DFT results

- YNiCuSi₂ (yttrium nickel copper silicide) in No. 119: LDA volume 14.5 Å³ per atom
- PbPO₂Br in No. 107: TASK computed band gap 1.31 eV
- RhTaO₄ (rhodium tantalum oxide) in No. 109: PBEsol volume 11.1 Å³ per atom
- Cs₂AuInH₆ (cesium gold indium hydride) in No. 8: HSE06 (remark: without LO-TO splitting) top optical phonon 2063 cm⁻¹
- SrTiN₂ (strontium titanium nitride) in No. 129: r2SCAN lowest optical phonon at the zone centre (negative if imaginary) 113.2 cm⁻¹, mean lattice thermal conductivity at 300 K 11.04 W/(m K), lattice thermal conductivity across the c axis at 300 K 11.56 W/(m K), lattice thermal conductivity along the c axis at 300 K 9.990 W/(m K), mean lattice thermal conductivity at 300 K with a single isotope of each element 11.12 W/(m K)
- AlGaN₂ (aluminum gallium nitride) in No. 65: MACE-MPA-0 (machine-learned potential) volume 11.6 Å³ per atom
- SrPdGe₃ (strontium palladium germanide) in No. 107, at 5 GPa: r2SCAN (remark: without LO-TO splitting) top optical phonon 239 cm⁻¹
- MgCd₂ZnTe₄ (magnesium cadmium zinc telluride) in No. 25: PBEsol hole mass (harmonic mean over directions) 0.222 m_e, shear modulus (Hill average) 15.11 GPa, Young's modulus (Hill average) 40.45 GPa, Poisson's ratio (Hill average) 0.338, longitudinal speed of sound in a polycrystal 3.417 km/s, transverse speed of sound in a polycrystal 1.689 km/s
- Zn₃SSe₂ in No. 156: HSE06 energy of formation -0.88 eV per atom
- V-W compound VW₃ in No. 123: MACE-MPA-0 (machine-learned potential) volume 15.5 Å³ per atom
- NaCuC2 in P4/mmm: HSE06 (remark: without LO-TO splitting) top optical phonon 2043 cm⁻¹
- MgTiCu2 in P4/mmm: HSE03 computed band gap 0.00 eV